Computed values

amorphous Si3N4 with 4.3 NH2 and 4.3 NH per nm², reaction Ru(tmm)(CO)3 → Ru(tmm)(CO)2* + CO (Ru(tmm)(CO)3 = tricarbonyl(trimethylenemethane)ruthenium) at a full inhibitor layer of HCOOH (bound by HCOOH + NH2* → CHO2* + NH3; 4.3 per nm²), 1.16 nm² cell, gas at 10 Pa; transition-state theory on HSE06-D3(BJ)//r2SCAN+rVV10 (remark: not checked against measurements; an unconfirmed saddle; its edge-sharing tetrahedra may be unusually reactive; one patch of a glass that a learned potential made; the slab has a lower form; with estimated vibrations); log₁₀ of the net reaction rate per surface site (s⁻¹) at 150 °C, side reactions ignored: -14.0; log₁₀ of the net reaction rate per surface site (s⁻¹) at 250 °C, side reactions ignored: -11.4; log₁₀ of the net reaction rate per surface site (s⁻¹) at 350 °C, side reactions ignored: -9.6
a-HfO₂ (6.7 OH/nm²), reaction O-H* + HfCp(NMe2)3 → O-Hf(C5H5)(NMe2)2* + HNMe2 (HfCp(NMe2)3 = (cyclopentadienyl)tris(dimethylamido)hafnium) at a full inhibitor layer of trimethoxy(propyl)silane (bound by Si(nPr)(OMe)3 + H* → SiC5H13O2* + CH4O; 2.5 per nm²), less one molecule per cell,, surface cell area 1.19 nm², p = 10 Pa; transition-state theory on optB88-vdW//r2SCAN+rVV10 (remark: not checked against measurements; one patch of a glass that a learned potential made; with estimated vibrations); log₁₀ of the net reaction rate per surface site (s⁻¹) at 150 °C, side reactions ignored: -8.5; log₁₀ of the net reaction rate per surface site (s⁻¹) at 250 °C, side reactions ignored: -7.8; log₁₀ of the net reaction rate per surface site (s⁻¹) at 350 °C, side reactions ignored: -7.4